Computed values

Within DFT (r2SCAN), CaMo2O5 (space group P2_1/m) (+3% equibiaxial strain in (100)) (remark: without LO-TO splitting) is found to have a highest zone-center phonon of 836 cm-1.

Within PET-OMat-S (machine-learned potential), AgNiZr2 (space group Fm-3m) (remark: without LO-TO splitting) is found to have a highest zone-center phonon of 173 cm-1.